Simulation summary

Task: estimate the HSE06 hybrid DFT result for C₇H₈N₂OS₂ (space group #2).
Answer: calculated E_g (direct) 2.91 eV and calculated band gap in the presence of spin-orbit coupling 2.59 eV

Q: What does r2SCAN+rVV10 give for (H₃O)Nd(SO₄)₂ (space group #14) (remark: 4f levels left out)?
A: The calculated E_g (direct) is 6.36 eV.

Q: What does r2SCAN meta-GGA give for GdTa₄O₁₂ (space group #6)?
A: The calculated E_g (direct) is 0.41 eV and the calculated band gap in the presence of spin-orbit coupling is 0.33 eV.

Task: estimate the HSE06 hybrid DFT result for KAg₅S₃ (space group #190).
Answer: calculated E_g (direct) 1.20 eV and calculated band gap in the presence of spin-orbit coupling 1.14 eV

Q: What does HSE06 hybrid DFT give for Rh2O3 (space group Pbca)?
A: The calculated E_g (direct) is 2.41 eV and the calculated band gap in the presence of spin-orbit coupling is 2.40 eV.
When Rh2O3 (Pbca) is measured, the band gap is 1.2 eV (III).

Task: estimate the r2SCAN+U result for Fe5Sn(PO4)6 (space group R3).
Answer: calculated E_g (direct) 0.79 eV and calculated band gap in the presence of spin-orbit coupling 0.74 eV

Task: estimate the HSE06 hybrid DFT result for Cs₃Sm₂TbTe₆ (space group #12) (remark: 4f levels left out).
Answer: calculated E_g (direct) 2.47 eV, calculated band gap in the presence of spin-orbit coupling 1.57 eV and calculated smallest direct gap including spin–orbit coupling (SOC) 2.34 eV

Q: What does HSE06 hybrid DFT give for Na₃Y₂ScSe₆ (space group #12)?
A: The calculated E_g (direct) is 3.05 eV, the calculated band gap in the presence of spin-orbit coupling is 2.34 eV and the calculated smallest direct gap including spin–orbit coupling (SOC) is 3.01 eV.

Task: estimate the HSE06 hybrid DFT result for Ga(SeH)Se (space group #33).
Answer: calculated E_g (direct) 2.79 eV and calculated band gap in the presence of spin-orbit coupling 2.75 eV

Task: estimate the HSE06 hybrid DFT result for C₁₄H₁₈N₄O₂ (space group #2).
Answer: calculated E_g (direct) 2.81 eV and calculated band gap in the presence of spin-orbit coupling 2.77 eV

Q: What does HSE06 hybrid DFT give for Fr₂KScBr₆ (space group #225)?
A: The calculated E_g (direct) is 4.71 eV, the calculated band gap in the presence of spin-orbit coupling is 4.59 eV and the calculated smallest direct gap including spin–orbit coupling (SOC) is 4.62 eV.

Task: estimate the HSE06 hybrid DFT result for Li₃Sc(BO₃)₂ (space group #14).
Answer: calculated E_g (direct) 6.74 eV and calculated band gap in the presence of spin-orbit coupling 6.70 eV